DFT results

| Compound | Case | Theory | Remark | Transition-state energy, ETS, with the bare neutral dangling bond and HCl in the gas phase as the energy zero [eV] |
|---|---|---|---|---|
| dangling bond on a Ge atom back-bonded to two Ge and one Si, near the interface between SiO2 and unstrained Si0.25Ge0.75(001) | 0.5 Å into the Si0.25Ge0.75 from interface 2, total charge 0, reaction: Ge• + HCl → Ge-Cl + H | HISS | one path at one site in one model; the released atom ends up bonded, not free; an end point may not be fully relaxed; more than one step, with one saddle converged; not checked against measurements | 1.21 |